Simulation summary

[r2SCAN+rVV10//rev-vdW-DF2] the reaction MoO2(acac)2* → MoO(acac)2* + O* on Mo(321), acac: acetylacetonate (remark: the same calculation in rev-vdW-DF2 missed its lab check; the barrier may be far too high, as the path may not begin at the reactant's lowest pose): reaction barrier measured from the adsorbed reactant = 1.66 eV, saddle-point energy with respect to the gaseous reactant = -5.97 eV
[r2SCAN+rVV10//rev-vdW-DF2] the reaction C2H5* → C2H4* + H* on Al-terminated γ-TiAl(110) (remark: the same calculation in rev-vdW-DF2 missed its lab check; the slab's lower magnetic state isn't used): reaction barrier measured from the adsorbed reactant = 0.97 eV